First-principles data

According to PBEsol, the band of the O-H stretch of weakly hydrogen-bonded OH bonded to Si (the higher in wavenumber of 2 such; 2 modes per cell) at the reacting site before the step O-H* + SiMe3(NC4H8) → O-SiMe2(NC4H8)* + CH4 on α-cristobalite SiO₂(101) surface with 4.9 single silanol groups per nm² (1.6 nm² cell) (remark: not checked against measurements) has a per-cell infrared absorption intensity for light polarized normal to the surface of 2.9 km/mol.

At the binary-encounter-Bethe (BEB) theory on G0W0 levels//ωB97X-D3(BJ) level, gaseous TaMe4 (name: tetramethyltantalum) (remark: not checked against measurements; a structure keeps a stray imaginary mode) shows a Maxwellian EII rate coefficient at kT_e = 2 eV of 1.3e-15 m³/s, a Maxwellian EII rate coefficient at kT_e = 3 eV of 7.1e-15 m³/s, a Maxwellian EII rate coefficient at kT_e = 5 eV of 3.6e-14 m³/s and a Maxwellian EII rate coefficient at kT_e = 10 eV of 1.6e-13 m³/s.

According to PBEsol on r2SCAN+rVV10 geometries, a free-standing (111) film of 6 cation layers cut from polar orthorhombic (Pca21) Hf0.5Zr0.5O2 (polar axis c, Hf and Zr in alternate planes, with 1 × (OH⁻ added on the positive face and H⁺ added on the negative face), doped with 2 N for O and 1 O vacancy per 45 Å² cell, dopants in the outermost cation layer at the polarization's negative face) (remark: not checked against measurements; includes a lasting rearrangement of the host) has an E_sol (NH₃ in, H₂O out) of 2.214 eV per N.

According to r2SCAN, the F_O defect in a-In-Ga-O (In/Ga = 2/1) (mean over sites) (remark: a learned potential made the glass; not checked against measurements; a lower hop is often missed; one hop doesn't show how mobile it is; the sites that gave a value needn't be typical) has a lowest single-hop migration barrier of F, charge +1 of 1.42 eV.

At the rev-vdW-DF2 level, an ordered monolayer of the phosphonic acid C7H9O3P (R-PO(OH)2 → RPO3H* + H*, R = benzyl, H* on a surface anion) on clean rutile SnO₂(110) (3.11 molecules per nm², 2 per cell) (remark: this kind of calculation missed its lab check; sensitive to the slab's thickness; such tilts were far too large; a proton has passed between the heads, so the equation gives their average form) shows an average cant angle of the tails, measured from the surface normal of 55 °.

According to PBEsol on rescaled r2SCAN geometries, the Co-F complex formed by replacing two Cu atoms with one Co and one F in Cu (space group #225) (108-site supercell, 2.12 Å apart, on lattice sites 2.53 Å apart, sharing 2 host neighbours) (remark: the same calculation in r2SCAN missed its lab check on indium's pairs in Cu and Ag) has a binding energy (positive for attraction) of -0.066 eV.

At the PBEsol on r2SCAN+rVV10 geometries level, a polar Pca2_1 Hf₀.₅Zr₀.₅O₂(001) slab between the B faces of two TiB₂(0001) electrodes shorted together (8 cation planes thick, ordered alloy, AlB2-type TiB2 strained to fit the film, abrupt single-domain model, polarization counted from cubic fluorite) (remark: the same calculation in r2SCAN+rVV10 missed its lab check; includes any change in the interface's bonding) shows an n-type SBH difference between polarization states (away from minus toward the electrode) of -0.96 eV.

At the PBEsol ΔSCF on r2SCAN+rVV10 geometries level, a surface Ge atom (bonded to 3 Si, and to B of the adsorbate; 0.4 Å below the adsorbate-free surface's top heavy atom) beside reacted BCl3 (split into BCl2 (on Ge) and Cl (on Si)) on clean p(2×2)-reconstructed Si₀.₅Ge₀.₅(100) surface with asymmetric dimers (coverage 0.82 per nm²) (remark: its lab check passed, but had no case like this; one random arrangement of the alloy; a 3p hole stands in for the 3d one; other products may be lower) shows a Ge 3d5/2 core ionization energy (relative to the vacuum level of the surface with no adsorbate, calibrated using one experimental peak) of 34.00 eV and a Ge 3d5/2 chemical shift referenced to the substrate's own Ge 3d5/2 line of 0.08 eV.

According to ωB97M-V/C-PCM//B3LYP-D4 with no outer waters and a literature proton hydration energy, aqueous-phase dissociation according to [Sr(C₂H₇O₇P₂)(H₂O)₇]⁺ ⇄ H⁺ + [Sr(C₂H₆O₇P₂)(H₂O)₅] + 2 H₂O (ligand, in any protonation state: 1-hydroxyethane-1,1-diphosphonate) (remark: the same calculation in ωB97M-V/SMD missed its lab check) has a negative base-10 logarithm of the acid dissociation constant at 25 °C of -5.4.

At the r2SCAN molecular dynamics level, the recoil ejection of AlBr from the surface of clean Al(111) surface after addition of 3.6 Br/nm² (kick along the outward normal to the group AlBr as a whole with ligands that it shared with its neighbours, which has 9 Al-Al and 1 Br-Al bonds to the surface and whose Al lies 2.66 Å below the highest atom, 0.83 nm² cell at 0 K, one trajectory after a recoil of 3.212 eV) shows a Δr_max of the slab atoms as the ejected AlBr comes clear of 0.44 Å.

According to CCSD(T)//ωB97X-D3(BJ), the gas-phase dissociative electron attachment e⁻ + SbH2(NiPr2) → SbH2 + NiPr2⁻ (remark: not checked against measurements) has an Eth (thermochemical, 0 K) of 1.17 eV.

According to ωB97X-D3(BJ), the gas-phase ligand exchange IrF6 + AlI3 → IrF5I + AlFI2 has an entropy change of the reaction at 298 K and 1 bar of 36.5 J/(mol K).

According to binary-encounter-Bethe (BEB) theory on G0W0 levels//ωB97X-D3(BJ), gaseous Sc(iPr)Cl2 (name: dichloro(isopropyl)scandium) (remark: not checked against measurements) has a Maxwellian EII rate coefficient at kT_e = 2 eV of 5.1e-16 m³/s, a Maxwellian EII rate coefficient at kT_e = 3 eV of 4.3e-15 m³/s, a Maxwellian EII rate coefficient at kT_e = 5 eV of 2.8e-14 m³/s and a Maxwellian EII rate coefficient at kT_e = 10 eV of 1.4e-13 m³/s.

At the HSE06 level, the Al-Y pair (AlHf–YHf) in HfO₂ (space group #29) (in its lowest form at each charge) (remark: not checked against measurements) shows a relaxation volume in charge state -2 with the Fermi level at the valence band maximum of 4.8 Å3, a relaxation volume in charge state -2 with the Fermi level at the conduction band minimum of 1.9 Å3, a strain derivative of the defect formation energy, dE_f/dε, for biaxial tension in the (001) plane, q = -2, EF at the VBM of -48 meV/% and a formation energy strain slope, uniaxial tension ∥ [100], q = -2, EF − E_VBM = 0 of 10 meV/%.

At the RPBE//rev-vdW-DF2 level, the reaction N2H4* → 2 NH2* on Rh(211) precovered with 1.7 acac per nm² (1.78 nm² cell, acac: acetylacetonate) (remark: the clean surface's cell may differ in width) shows a transition-state destabilization relative to the clean surface, both energies referenced to the gas (positive = less stable) of 0.19 eV.

According to LDA on r2SCAN+rVV10 geometries, a vacuum-separated HfO₂ (100) slab containing 6 cation planes and constructed from the non-centrosymmetric orthorhombic structure (space group Pca2_1) (polar axis c, 1×2 cell, bare, doped with 1 Y for Hf and 1 interstitial H per 51 Å² cell, dopants in the outermost cation layer) (remark: the same calculation in r2SCAN+rVV10 missed its lab check; the doped film is only metastable; the doped film is only metastable with the dopants in the middle) has an E_seg(Y) relative to the slab's central layers (negative means segregation is preferred) of -1.681 eV per Y.